Experimentally, BaNiS2 (P4/nmm) has a = 4.43, c = 8.893 Å (tetragonal, single crystal) and a density of 4.93 g/cm³ (tetragonal, single crystal, from cell volume, X-ray). DFT-PBEsol gives tetragonal BaNiS2 in P4/nmm, #129 a cell parameter a of 4.345 angstrom, a c-axis lattice parameter of 8.778 angstrom, a crystal density of 5.214 g/cm^3 and a ⟨d_NN⟩ of 2.482 angstrom.
DFT-PBEsol gives rhombohedral MgZnO2 in R-3m, #166 (biaxially strained by -4.5% in the (0001) plane) a cell parameter a of 2.872 angstrom, a c-axis lattice parameter of 15.04 angstrom, a crystal density of 5.644 g/cm^3, a ⟨d_NN⟩ of 2.065 angstrom, a shortest center-to-vertex distance in the Zn coordination polyhedron of 2.106 angstrom and a maximum first-shell bond length around zinc of 2.106 angstrom.
PBE+U predicts that orthorhombic MnNiGeO4 in Imma, #74 has a cell parameter a of 6.055 angstrom, a lattice constant b of 11.97 angstrom and a c-axis lattice parameter of 8.619 angstrom.
DFT-PBEsol predicts that Ga3AlAsSb3 in R3m has a cell parameter a of 4.251 angstrom, a c-axis lattice parameter of 41.58 angstrom, a crystal density of 5.178 g/cm^3, a ⟨d_NN⟩ of 2.573 angstrom, a shortest center-to-vertex distance in the Ga coordination polyhedron of 2.468 angstrom and a maximum first-shell bond length around gallium of 2.638 angstrom.